Calculated properties

* CsRbK2Au2P2 in Pm: HSE06 average distance from Rb to its 15 nearest neighbors 3.808 Å, average distance from Cs to its 15 nearest neighbors 3.810 Å
* cesium rubidium gold phosphide CsRbAuP in P21/m: r²SCAN average distance from Rb to its 15 nearest neighbors 3.898 Å